First-principles data

## B2 nickel monoaluminide
PBEsol results
D(E) averaged from about 0.2 eV below to about 0.2 eV above EF: 0.412 states/eV per atom
Fermi velocity averaged over the Fermi surface: 7.034 10⁵ m/s

## CoCuPd8 (Cmmm), at 3 GPa
GAM results
D(E) averaged from about 0.2 eV below to about 0.2 eV above EF: 1.506 states/eV per atom
spin polarization near EF: -65.72 %
maximum atom-resolved spin moment: 2.273 μ_B